Calculated properties

[r²SCAN molecular dynamics] initially clean Si(100)-p(2×2) (asymmetric dimers) with 5.1 HBr/nm² added, recoil ejection of SiH2 from the surface, kick along the outward normal to the group SiH2 as a whole, which has 2 Si-Si bonds to the surface and whose Si lies 2.05 Å below the highest atom, 1.18 nm² cell at 0 K, one trajectory after a recoil of 6.18 eV: normal translational energy of SiH₂ at t = 139.02 fs = 0.33 eV